Computed values

HfSnO₄ [No. 13], (110) surface by DFT (r2SCAN) => surface energy 1.49 J/m2
BaPtSn₃ [No. 107] by DFT (r2SCAN) => formation energy -0.73 eV/atom
UVC₂ [No. 166] by DFT (r2SCAN) => largest atomic moment 0.95 μB, magnetisation 0.00 T, size of the spin polarisation at Fermi level 0.00 %, lead of parallel spins over the best other order -13.6 meV per magnetic atom
ThBi [Pm-3m] by DFT (r2SCAN) => formation energy -0.66 eV/atom
InAl₄Sb₅ [No. 44] by G₀W₀@r2SCAN => theoretical excess of the least direct gap over the band gap by G0W0, before the exciton 0.05 eV
Cs2ZrAs2 [Ibam] by DFT (r2SCAN) => net magnetic moment 0.00 μB/atom
kermesite (Sb₂OS₂) [No. 2] by r2SCAN+D4 => formation energy -0.69 eV/atom
Co3Al2Si [P-3m1] by DFT (r2SCAN) => volume 11.0 Å³/atom
monoclinic Ag₃VO₄ by r2SCAN+rVV10 => shear modulus 15 GPa, Young's modulus 41 GPa
BiSc₆Se₅ [No. 12] by DFT (r2SCAN) => shear modulus 44 GPa, Young's modulus 111 GPa
CuZn₂InSe₄ [No. 82] by the study of doping limits (r2SCAN+rVV10, against HSE06's band edges) => p-type doping limit above the valence-band top 0.28 eV, n-type doping limit below the conduction-band bottom 0.22 eV, lower doping limit 0.22 eV
Ti₄Ta₂C₅ [No. 12], N interstitial by DFT (r2SCAN) => binding energy of one added N atom 2.79 eV, volume that one added N atom takes up -2.0 Å³, change of the cell's net moment with one N atom added 0.00 μB